Computed values

HSE06 on r²SCAN geometries gives an H on metal at an O vacancy holding two H (charge 0) in amorphous GaZnO_x (Ga/Zn = 5/1) (remark: such values missed their lab check, which had only other elements; a learned potential made the glass; some sites include a lasting rearrangement of the glass) a mean magnitude of the ²H quadrupolar coupling constant C_Q over 16 sites of 0.077 MHz, a smallest absolute ²H quadrupole coupling constant C_Q among 16 sites of 0.038 MHz, a max abs(C_Q) for ²H over 16 sites of 0.105 MHz, a standard deviation (1σ) of the magnitude of the ²H quadrupolar coupling constant C_Q over 16 sites of 0.019 MHz, a magnitude of the ²H quadrupole coupling constant C_Q (e²qQ/h), mean of 3 sites bonded to 1 Ga of 0.076 MHz and a magnitude of the ²H quadrupole coupling constant C_Q (e²qQ/h), mean of 9 sites bonded to 2 Ga of 0.076 MHz.